Within revTPSS, an Au_Pt center in Hf2IrPtSi2 (No. 26) (1 in 4) is found to have a near-Fermi-level density of states (DOS, window half-width ≈ 0.4 eV) of 0.419 states/eV per atom.
Li2FeP2S6 (No. 149) was studied in GGA-PBE, where its maximum atom-resolved spin moment equals 3.237 Bohr magnetons.
The (11-20) surface plane of NiPd (No. 166) (5.4 Å film) was studied in GGA-PBE, where its magnetic moment equals 0.57 Bohr magnetons per atom.
A neutral V_Zn center in ordered Mg0.5Zn0.5O (No. 12) (48-atom cell) was studied in r²SCAN, where its maximum atom-resolved spin moment equals 0.144 Bohr magnetons.
Within DFT-LDA, the (001) surface plane of Ru (No. 225) (5.6 Å film) is found to have an E_vac − EF of 5.26 eV. Experimentally, Ru (P63/mmc) has a work function of 5.52 eV ((001) face).
Within GGA-PBEsol, the (11-20) surface plane of InGa2AlSb4 (No. 160) (8.8 Å film) is found to have an ionization energy of 4.65 eV.
Within DFT-LDA, the (110) surface of MoGeSi (I4mm) (9.2 Å film) (remark: doubtful: it includes the strain energy of another functional's geometry) is found to have a surface energy per unit area of 2.31 J/m^2.
Within r2SCAN+D3(BJ)-ATM, NaLiCu2O4 (P-1) is found to have an electron effective mass m* of 0.90 m_0.
ordered Al0.5Ga0.5N (No. 156) was studied in GGA-PBE, where its volume equals 11.2 Å3/atom.
Within r²SCAN, the (0001) surface of ω-Zr (P6/mmm) (14.5 Å film) is found to have an E_vac − EF of 3.27 eV. Measurements on Zr (P63/mmc) find a work function of 4.21 eV (polycrystal, thermionic).
Within PBE+D3(BJ), InGaB6Sb8 (No. 38) (remark: doubtful: it includes the strain energy of another functional's geometry) is found to have a mixing energy relative to InB3Sb4 and GaB3Sb4 in the Pmm2 structure of 8.319 meV atom⁻¹.
AlGaCuO4 (No. 8) was studied in GGA-PBE, where its volume equals 10.7 Å3/atom.
Within vdW-DF-cx, GeCSi6O16 (No. 81) (remark: doubtful: it includes the strain energy of another functional's geometry) is found to have a mixing energy relative to GeSi3O8 and CSi3O8 in the P-4 structure of -1.176 meV atom⁻¹.
Within revPBE+D3(BJ), a two-dimensional structure of GeAsSe (No. 52) (1 layer) (remark: doubtful: it includes the strain energy of another functional's geometry) is found to have a ΔHf of 0.03 eV atom⁻¹.
A S_N center in MoN (No. 194) (1 in 16) was studied in GGA-PBEsol, where its substitutional energy equals 2.09 eV.
rock-salt SnP (Fm-3m) was studied in PBE+D3(BJ), where its B0 equals 80 GPa.
Within PBE+D3(BJ), a two-dimensional structure of 3R-NbSe2 (4 layers) is found to have a cleaving energy of 0.62 J/m^2.
Within r²SCAN, the (11-20) surface plane of BaAlSiH (No. 156) (10.8 Å film) is found to have an electron affinity (EA) of 3.14 eV.
A neutral Br vacancy (2-fold site) in BiVP2Br2 (Pm) (24-atom cell) was studied in PBE+D3(BJ), where its near-Fermi-level density of states (DOS, window half-width ≈ 0.4 eV) equals 0.436 states/eV per atom, its spin polarization P close to the Fermi level equals 36.68 %, its total magnetization of the cell equals 1.834 Bohr magnetons and its maximum atom-resolved spin moment equals 0.871 Bohr magnetons.
The (110) surface plane of double perovskite Ba2YNbO6 (12.0 Å film) was studied in GGA-PBEsol, where its electron affinity (EA) equals 2.68 eV.
A neutral H_i center in Rb2MnS2 (No. 72) (30-atom cell, from the pure elements) was studied in GGA-PBE (remark: not the ground state), where its defect formation enthalpy ΔHf equals 0.77 eV.
Within PW91, the (100) surface plane of YSc2InN4 (No. 119) (9.3 Å film) is found to have an ionization energy of 3.50 eV.
Within GGA-PBEsol, B1 MgSe is found to have a calculated electronic band gap of 1.77 eV. Experiment gives MgSe (zinc blende, F-43m) a band gap of 4.05 eV (300 K).
Within GGA-PBEsol, Fe3CoPdNi (No. 38) is found to have a magnetic moment of 1.70 Bohr magnetons per atom.
Within GGA-PBE, the (010) surface of BaSnO2 (P21/c) (16.4 Å film) is found to have an ionization energy of 3.11 eV.
Within GGA-PBE, the (001) surface plane of CdIn2 (No. 12) (22.8 Å film) (remark: doubtful: it includes the strain energy of another functional's geometry) is found to have a surface energy per unit area of 0.21 J/m^2.
Within GGA-PBE, the (11-20) surface plane of Ca2NCl (No. 166) (9.0 Å film) (remark: doubtful: it includes the strain energy of another functional's geometry) is found to have a surface energy per unit area of 1.09 J/m^2.
Within GGA-PBEsol, the (010) surface of In4GaAs2Sb3 (Cm) (4.4 Å film) is found to have an electron affinity (EA) of 3.74 eV.
Within PET-OMat-S (machine-learned potential), SnS2 (No. 227) is found to have a volume of 24.2 Å3/atom.
A C_N center (site 1 of 8) in ordered Si2.5Ge0.5N4 (No. 6) (1 in 16) was studied in GGA-PBE, where its substitutional energy equals 3.03 eV.
Co2Pt3CuAl6 (No. 25) was studied in GGA-PBEsol, where its near-Fermi-level density of states (DOS, window half-width ≈ 0.4 eV) equals 0.362 states/eV per atom.
The (001) surface plane of baddeleyite (ZrO2) (8.0 Å film) was studied in GGA-PBE, where its electron affinity (EA) equals 3.18 eV. Measurements on ZrO2 (phase not stated) find an electron affinity of 2.07 eV.